[r²SCAN] amorphous phase of In-Ga-Zn-O with 3:2:1 cation stoichiometry, Ga atom (neighbours O at 1.82, 1.83, 1.85 and 1.92 Å; nearest metal Ga at 2.84 Å), defect-free quenched configuration #7 (remark: not checked against measurements; a learned potential made the glass): Ga 1s binding energy shift in the initial-state approximation, relative to the Ga mean in the pristine film = 0.17 eV
[r²SCAN] amorphous phase of In-Ga-Zn-O with 1:4:1 cation stoichiometry, O atom (bonded to 1 Ga and 3 Zn; 3.73 Å from the defect) at an O vacancy holding two H (charge +2; as one H on metal and a hydroxyl; the missing O was bonded to 2 Ga and 1 Zn; nearest metals Ga at 1.8 Å, Ga at 1.9 Å, Zn at 2.6 Å, Ga at 2.9 Å and Ga at 3.7 Å) (remark: not checked against measurements; a learned potential made the glass; without the cell's charged background, about 0.2 eV higher per unit of positive charge; with the core hole its sign may differ): O 1s binding energy shift in the initial-state approximation, relative to the O mean in the pristine film = -0.02 eV, initial-state oxygen 1s core-electron binding energy minus that of the same atom without the defect = 0.13 eV
[r²SCAN] W₅Si₃ (I4/mcm), W₅Si₃-type phase, under pure shear stress on (110) along [11̄1]: initial shear modulus = 144 GPa
[PBEsol on r²SCAN geometries] ZrB₂ (P6/mmm), point defect Sb(Zr), rich limits from the elemental reference phases or the onset of spontaneous vacancy formation, neglecting secondary compound phases (remark: not checked against measurements; may not be converged with the cell's size): heat of solution of bulk antimony at the Zr-rich limit = 7.37 eV, heat of solution of bulk antimony at the B-rich limit = 4.12 eV
[HSE] C-type Sc₂O₃, point defect La(Sc), at the 8a Wyckoff position with 6 O nearest neighbours, average distance 2.12 Å: shortest La–O separation, defect charge +2 = 2.28 Å, displacement of La from the lattice site in charge state +2 = 0.07 Å
[HSE] W on Ga's site with added H near the interface of amorphous SiO2 on β-Ga2O3(-201), 2.6 Å on the β-Ga₂O₃ side of interface 1 (remark: one site in one model): total spin magnetic moment (q = +3) = 1 μB, Hirshfeld spin population of the most spin-polarized atom, W, charge state +3 = 0.77 μB
[r²SCAN] m-ZrO₂, (Nb(Zr)–Hᵢ) defect complex, charge 0, atom: O with 1 Nb at 1.96 Å and 2 Zr at 2.11 to 2.22 Å, 2.0 Å from the defect: net Bader charge on O in the ground state = -1.24 e, O Bader charge variation ΔQ with respect to the perfect lattice = 0.06 e
[RPBE//rev-vdW-DF2] dissociation of SiCl₂I₂* into SiClI₂* and Cl* on the Si-terminated HfSi(210) surface (lattice parameters b < c < a) (remark: a pose with a barely broken bond is lower; it probably has a faster way to split): energy barrier for the surface reaction from the adsorbed initial state = 0.20 eV